Simulation summary

[HSE06 ΔSCF on r2SCAN geometries] Si2N2O (space group Cmc21), C on N's site next to N on O's site, charge +2, atom: Si with 3 N at 1.65 to 1.76 Å and 1 C at 1.80 Å, 1.8 Å from the defect (remark: such values missed their lab check; the frozen core may make Si's shifts 10 to 20% too large): binding-energy shift of the Si 2p photoemission peak from its position in the defect-free material = 1.18 eV
[LC-ωPBE-D3(BJ)/SMD//B3LYP-D4] OH⁻-mediated Sn–O bond scission in the SnO2 model cluster Sn(OH)3-OSn(OH)3 in water, reactants plus 6 explicit H2O, etchant conc. 1 M, hydrolysis route (remark: this method missed its lab check; includes the metal's uptake of water; the metal may hold too few waters; forms with a further bridge, which can be much lower, were left out): relative free energy of the product complex (PC) at 25 °C, with the sum of the isolated reactants set to zero = -145.4 kJ mol⁻¹